{"compound": "perovskite-type SrTiO₃/CaHfO₃ superlattice with (001) interfaces", "system": "1:1 cation layers per repeat, no external stress", "method": "LDA", "remark": "not checked against measurements", "energy of formation from the perovskites, 0.5 SrTiO₃ + 0.5 CaHfO₃ [meV per formula unit]": 141.8}